Calculations on Fr2ZnGe [Cmcm] with r²SCAN shifted to the HSE06 gap+SOC yield a refractive index at 589 nm (along a) of 3.13, a refractive index at 589 nm (along b) of 3.88 and a refractive index at 589 nm (along c) of 3.85.

With r2SCAN, we obtain for monoclinic Sr3Ni2Sn3 intermetallic [C2/m] an electrons per atom (filled shells, Ni 3d) of 9.0, a band centre from the Fermi level (filled shells, Ni 3d) of -1.70 eV, an electrons per atom (filled shells, Sn 5s) of 1.7, a band centre from the Fermi level (filled shells, Sn 5s) of -7.28 eV, an electrons per atom (filled shells, Sn 5p) of 3.5 and a band centre from the Fermi level (filled shells, Sn 5p) of -2.06 eV.

Calculations on orthorhombic Y3Cu intermetallic [Immm] with r2SCAN yield a reflectance (450 nm) of 50 %, a reflectance (550 nm) of 48 %, a reflectance (633 nm) of 49 % and a reflectance (650 nm) of 50 %.

Calculations on orthorhombic Fe5Si (iron silicide) [Cmmm] with r2SCAN yield an interband ε2 (0.5 eV) of 71, an interband ε2 (0.75 eV) of 45, an interband ε2 (1 eV) of 36, an interband ε2 (1.25 eV) of 30, an interband ε2 (1.5 eV) of 27 and an interband ε2 (2 eV) of 20.

Calculations on triclinic SrNaP3O9 [P-1] with r2SCAN yield a mean electron effective mass of 0.52 m_e.

With r2SCAN, we obtain for monoclinic La2Au2As3 (lanthanum gold arsenide) [C2/m] an elastic constant (C11) of 109 GPa, an elastic constant (C12) of 35.4 GPa, an elastic constant (C13) of 57.6 GPa, an elastic constant (C22) of 149 GPa, an elastic constant (C23) of 67.1 GPa and an elastic constant (C33) of 124 GPa.

With r2SCAN, we obtain for tetragonal CaCoRuSi2 (calcium cobalt ruthenium silicide) [I-4m2] a nearest neighbours (Co–Si) of 2.31 Å, a nearest neighbours (Ru–Si) of 2.31 Å and a nearest neighbours (Ca–Si) of 3.14 Å.

With r2SCAN, we obtain for tetragonal CoNi2Cu intermetallic [P4/mmm] a states at the Fermi level of 0.74 per eV per atom.